Calculated properties

| formula | space group | case | method | cell volume per atom [A^3/atom] |
|---|---|---|---|---|
| cubic V₆CoPd | Pm3̄, No. 200 | - | SevenNet-l3i5 (machine-learned potential) | 13.1 |
| orthorhombic Ta₆CrMo₅ | Immm, No. 71 | -1.5% biaxial strain in the (010) plane | DFT (PBEsol) | 15.7 |